Calculated properties

With r²SCAN, we obtain for the (10-1) facet of O33Ta13 (C2, #5) (on: anion) a ΔE_ads (CH3, anion site) of -0.87 eV.
Calculations on the (100) facet of K7Mo3O13 (P-1, #2) (on: anion) with r²SCAN+U yield a ΔE_ads (CH3, anion site) of -1.39 eV.
Calculations on the (0001) surface of Mn3Si2O(PO4)6 (R-3) (on: anion) with r²SCAN+U yield a ΔE_ads (CH3, anion site) of -1.64 eV.